DFT results

Compound & System & Theory & Remark & Result \\
\hline
clean W(110) & reaction SiH2(NEt2)2 → SiH(NEt2)2* + H* (SiH2(NEt2)2 = bis(diethylamino)silane), 1.13 nm² cell, gas at 10 Pa & transition-state theory on rev-vdW-DF2//r2SCAN+rVV10 & this method missed its lab check on sticking probabilities & log10 of the rate constant of the reverse reaction in s⁻¹ at 250 °C 10.1; lg of the reactive collision probability at the surface at 250 °C 0.0 \\
bare (100) face of TiN & reaction [C4H9S]* + MoO2Br2 → Br* + [C4H9S]MoO2Br* at a full inhibitor layer of butanethiol (bound by BuSH → C4H9S* + ½ H2; 5.6 per nm²), less one molecule per cell,, 1.78 nm² cell, gas at 10 Pa & transition-state theory on r2SCAN+rVV10 & not checked against measurements; a higher saddle may lie on the way; from a constrained structure, not a true saddle; in the adsorbed product the ligand only bridges to the surface; other bonds change too; the reference layer relaxed to a lower form; the top may be a constrained point on the way into the layer; with estimated vibrations & log10 of the rate constant of the reverse reaction in s⁻¹ at 400 °C -1.3 \\
bare Ru(0001) & reaction RuO4 → RuO3* + O* at a full inhibitor layer of bis(dimethylamino)dimethylsilane (bound by SiMe2(NMe2)2 → SiC6H17N2* + ½ H2; 1.9 per nm²), 1.57 nm² cell, gas at 10 Pa & transition-state theory on rev-vdW-DF2//r2SCAN+rVV10 & not checked against measurements; from a constrained structure, not a true saddle; other bonds change too; the inhibitors move aside, over an unknown barrier; with estimated vibrations & log10 of the rate constant of the reverse reaction in s⁻¹ at 250 °C -1.0 \\
a-HfO$_{2}$ with a surface OH coverage of 6.7 per nm² & reaction [C2H3O2]* + Hf(OtBu)4 → OtBu* + [C2H3O2]Hf(OtBu)3* (Hf(OtBu)4 = tetrakis(tert-butoxo)hafnium) at a full inhibitor layer of acetic acid (bound by AcOH + OH* → C2H3O2* + H2O; 6.7 per nm²), 1.19 nm² cell, gas at 10 Pa & transition-state theory on HSE06-D3(BJ)//r2SCAN+rVV10 & not checked against measurements; from a constrained structure, not a true saddle; one patch of a glass that a learned potential made; other bonds change too; with estimated vibrations & log10 of the rate constant of the reverse reaction in s⁻¹ at 250 °C 11.0 \\
clean Mo(110) & reaction Mo(NMe2)4 → C8H23MoN4* + H* (by C-H scission; Mo(NMe2)4 = tetrakis(dimethylamido)molybdenum) at a full inhibitor layer of bis(dimethylamino)dimethylsilane (bound by SiMe2(NMe2)2 → SiC6H17N2* + ½ H2; 2.0 per nm²), 1.54 nm² cell, gas at 10 Pa & transition-state theory on r2SCAN+rVV10 & not checked against measurements; a product has no bond to the surface, and might desorb; the inhibitors move aside, over an unknown barrier; with estimated vibrations & log10 of the rate constant of the reverse reaction in s⁻¹ at 250 °C 1.9 \\